| compound | symmetry | system | functional | phonon frequency at which cumulative κ_lat reaches 50% of the total [cm^-1] | phonon frequency at which cumulative κ_lat reaches 90% of the total [cm^-1] |
|---|---|---|---|---|---|
| O4PtZn2 | Imma | at 300 K | r2SCAN | 53 | 134 |
| Ni2PdF6 | P-31m | at 600 K | r²SCAN+U | 66 | 160 |
| SrGa2(P2O7)2 | P-1 | at 300 K | r2SCAN | 76 | 230 |
| Nb2Ru3Sn2 | R3m | at 600 K | r2SCAN | 71 | 173 |
| MoO3 | P63/m | at 600 K | r2SCAN | 65 | 619 |
| AlGaSe6Zn3 | R3 | at 300 K | r2SCAN | 34 | 58 |
| AsGaSZn | R3m | at 300 K | r2SCAN | 51 | 104 |
| FeO6Y3 | Cmc2_1 | at 600 K | r²SCAN+U | 68 | 192 |
| Ca3Sn2S7 | P63 | at 300 K | r²SCAN+rVV10 | 40 | 83 |
| sperrylite (platinum diarsenide) | - | at 300 K | r2SCAN | 65 | 126 |
| forsterite (magnesium orthosilicate) | - | at 600 K | r2SCAN | 122 | 267 |
| LaSeF (lanthanum fluoride selenide) | P6_3/mmc | at 600 K | r2SCAN | 75 | 130 |
| Ac2ClI2N | Ibam | at 300 K | r²SCAN+rVV10 | 42 | 231 |
| RbNdW2O8 | C2/c | at 300 K | r2SCAN | 50 | 283 |
| AsSc3Te3 | P6_3/m | at 600 K | r²SCAN+rVV10 | 36 | 101 |
| TlMnF4 | C2/c | at 300 K | r²SCAN+U | 59 | 523 |
| InAlN2 | I-42d | at 600 K | r2SCAN | 70 | 154 |
| ZnNiPt2O6 | Cmmm | at 600 K | r²SCAN+U | 66 | 238 |
| cristobalite-type boron arsenate | - | at 600 K | r2SCAN | 94 | 198 |
| ZrSe2 (zirconium diselenide) | R-3m | at 600 K | r²SCAN+rVV10 | 40 | 120 |
| CGaMo2 MAX phase | P6_3/mmc | at 300 K | r2SCAN | 105 | 209 |
| InN4PZn2 | Pmn2_1 | at 600 K | r2SCAN | 63 | 107 |
| B2Li3O6Y | P2_1/c | at 600 K | r2SCAN | 65 | 184 |
| AsGeTe | Pnna | at 600 K | r²SCAN+rVV10 | 27 | 84 |
| LiEu2(CN2)I3 | Fd-3m | at 300 K | r2SCAN | 29 | 82 |
| InSiTe3 | C2/m | at 600 K | r²SCAN+rVV10 | 26 | 57 |
| As4BeSn2Zn | I-4 | at 300 K | r2SCAN | 46 | 91 |
| NdGa3(BO3)4 | R32 | at 600 K | r2SCAN | 95 | 275 |
| CoCr3O12Y4 | P-1 | at 600 K | r²SCAN+U | 81 | 243 |
| O6PtSrW | P312 | at 300 K | r2SCAN | 53 | 127 |
| α-BN6P3 | - | at 300 K | r2SCAN | 116 | 263 |
| Cr2MnO8Te | Cmmm | at 600 K | r²SCAN+U | 109 | 291 |